Calculated properties

| Compound | System | Theory | Remark | BE(Si 2p) − mean BE(Si 2p inside defect-free Si) [eV] |
|---|---|---|---|---|
| SiO₂ on (001) silicon (model 2) | Si atom (bonded to 2 O at 1.61 to 1.62 Å and 2 Si at 2.42 to 2.45 Å; 0.6 Å from the defect's centre; 1.3 Å into the Si from the interface) at a regular Si-Si bond with added Cl (charge -1; 1.1 Å into the Si from the interface) in a stack | HSE06 ΔSCF | atoms' shifts narrowly missed their lab check; one small model of the interface; the passivant doesn't stay bonded at the defect; the frozen core made Si's shifts 12% too large in test molecules | 1.30 |